Computed values

* bare TiN(100), surface Ti atom (bonded to 5 N, and to Cl of the adsorbate; 0.1 Å above the adsorbate-free surface's top heavy atom; one of 2 alike) beside reacted SOCl2 (split into OS (on Ti) and 2 × Cl (on Ti)), coverage 0.86 per nm²: r²SCAN+rVV10 (remark: other products may be lower) minimum Ti–N bond length 2.12 Å, longest Ti–N bond length 2.21 Å, bond length between surface Ti and adsorbate Cl 2.31 Å